DFT results

HSE06 run on monoclinic HfO2 in P21/c, Ba on Hf's site next to Zr on Hf's site, charge -1, spin 1/2, about C1 symmetry, nucleus: Hf with 7 O at 2.00 to 2.74 Å, 2.74 Å from the atom with the most spin (remark: this charge is never the stable one) finished: spin density integrated over the atom's Voronoi cell = -0.011 electrons, net p-electron spin within the atom's projector augmented-wave sphere = -0.001 electrons, N_d↑ − N_d↓ in the atom's PAW sphere = -0.009 electrons
DD-PBE0 on HSE06 geometries run on 4H-SiC in P63mc, interstitial Si, 4H polytype, charge +1, spin 1/2, about C1 symmetry, nucleus: C with 5 Si at 1.86 to 2.04 Å, 2.0 Å from the atom with the most spin (remark: this charge is never the stable one; probably depends on the cell's size; sensitive to the k-mesh) finished: spin density integrated over the atom's Voronoi cell = 0.026 electrons
PBEsol on HSE06 geometries run on hexagonal La2O3 in P-3m1, Ge on La's site next to a vacancy of O, charge 0, spin 1/2, on the O site with 4 La at a mean 2.39 Å, about Cs symmetry, nucleus: La with 6 O at 2.32 to 2.84 Å, 3.91 Å from the atom with the most spin (remark: this charge is never the stable one) finished: spin density integrated over the atom's Voronoi cell = 0.086 electrons